DFT results

We ran harmonic transition-state theory on optB88-vdW//rev-vdW-DF2 on the reaction Ta(NH3)Cp(CO)2* → TaCp(CO)2* + NH3* on N-terminated ε-TaN(10-11) (remark: the same calculation in rev-vdW-DF2 missed its lab check on barriers; a bond is so stretched that an adsorbate may be little more than its pieces; a pose with a barely broken bond is lower; the barrier may be far too high, as the path may not begin at the reactant's lowest pose; only an estimate, as no saddle converged) and found that its log10 of the forward rate constant in s⁻¹ at 200 °C is 11.0, its log10 of the forward rate constant in s⁻¹ at 300 °C is 11.5 and its log10 of the forward rate constant in s⁻¹ at 400 °C is 11.8.

We ran harmonic transition-state theory on RPBE//rev-vdW-DF2 on decomposition of adsorbed Al(C₂H₅)I₂ to adsorbed AlI₂ and adsorbed C₂H₅ on Al-terminated θ-CuAl₂(001) and found that its log10 of the forward rate constant in s⁻¹ at 200 °C is 2.5, its log10 of the forward rate constant in s⁻¹ at 300 °C is 4.1, its log10 of the forward rate constant in s⁻¹ at 400 °C is 5.3, its log10 of the reverse rate constant in s⁻¹ at 300 °C, per site at unit coverages is 5.2 and its log10 γ at 300 °C, γ = reaction probability per gas-surface collision is -4.7.

We ran harmonic transition-state theory on RPBE//rev-vdW-DF2 on CHCCH* → CHC* + CH* on Si-terminated PtSi(011) (b < a < c) and found that its log10 of the forward rate constant in s⁻¹ at 200 °C is -17.0, its log10 of the forward rate constant in s⁻¹ at 300 °C is -11.6 and its log10 of the forward rate constant in s⁻¹ at 400 °C is -7.7.

When the dissociation of adsorbed CH₃C(CH₃)CH₃ into adsorbed CH₃C(CH₂)CH₃ and H on Ru(10-11) is calculated with harmonic transition-state theory on r2SCAN+rVV10//rev-vdW-DF2 (remark: the same calculation in rev-vdW-DF2 missed its lab check on barriers), the log10 of the forward rate constant in s⁻¹ at 200 °C is 13.0, the log10 of the forward rate constant in s⁻¹ at 300 °C is 13.1, the log10 of the forward rate constant in s⁻¹ at 400 °C is 13.1 and the log10 of the reverse rate constant in s⁻¹ at 300 °C, per site at unit coverages is 3.6.

When the reaction AlF2I* → AlFI* + F* on Al/Ir-terminated IrAl(110) is calculated with harmonic transition-state theory on r2SCAN+rVV10//rev-vdW-DF2 (remark: the same calculation in rev-vdW-DF2 missed its lab check on barriers; a pose with a barely broken bond is lower), the log10 of the forward rate constant in s⁻¹ at 200 °C is -0.7, the log10 of the forward rate constant in s⁻¹ at 300 °C is 1.7 and the log10 of the forward rate constant in s⁻¹ at 400 °C is 3.3.

When the reaction Mo(cyclo[C(CHCH3)CHCHCHCHCH])(PhEt)* → Mo(PhEt)* + cyclo[C(CHCH3)CHCHCHCHCH]* on Mo(110) (PhEt: ethylbenzene) is calculated with harmonic transition-state theory on r2SCAN+rVV10//rev-vdW-DF2 (remark: the same calculation in rev-vdW-DF2 missed its lab check on barriers; the barrier may be far too high, as the path may not begin at the reactant's lowest pose), the log10 of the forward rate constant in s⁻¹ at 200 °C is 3.4, the log10 of the forward rate constant in s⁻¹ at 300 °C is 5.2, the log10 of the forward rate constant in s⁻¹ at 400 °C is 6.5 and the log10 of the reverse rate constant in s⁻¹ at 300 °C, per site at unit coverages is 0.6.

When the reaction WCl5* + H* → WCl4* + HCl* on Si-terminated tetragonal WSi2(112) is calculated with harmonic transition-state theory on rev-vdW-DF2 (remark: this method missed its lab check on barriers; close to its periodic image, so may depend on the cell's size; only an estimate, as no saddle converged; a reactant or product has no intact minimum), the log10 k_fwd (s⁻¹ per site, unit coverages) at 200 °C is -6.9, the log10 k_fwd (s⁻¹ per site, unit coverages) at 300 °C is -3.3 and the log10 k_fwd (s⁻¹ per site, unit coverages) at 400 °C is -0.7.

When the reaction CHC* → C2* + H* on Al/Ni-terminated NiAl(110) is calculated with harmonic transition-state theory on optB88-vdW//rev-vdW-DF2 (remark: the same calculation in rev-vdW-DF2 missed its lab check on barriers), the log10 of the forward rate constant in s⁻¹ at 200 °C is 0.5, the log10 of the forward rate constant in s⁻¹ at 300 °C is 2.7, the log10 of the forward rate constant in s⁻¹ at 400 °C is 4.3 and the log10 of the reverse rate constant in s⁻¹ at 300 °C, per site at unit coverages is 4.4.